According to PBEsol+SOC, the (11-20) face of hexagonal Co3Ru (space group P-6m2) (3.8 Å film) has a workfunction of 4.49 eV. According to r²SCAN, the (010) face of double perovskite calcium magnesium tungstate (11.1 Å film) has a surface energy of 1.51 J m-2. According to r²SCAN, the (100) face of tetragonal Co3Ni4V (space group I4/mmm) (3.4 Å film) (remark: doubtful) has a surface energy of 2.52 J m-2. At the HSE level, the (0001) surface of Pt3Pd (space group P63/mmc) (9.3 Å film) shows a theoretical electronic band gap of 0.00 eV.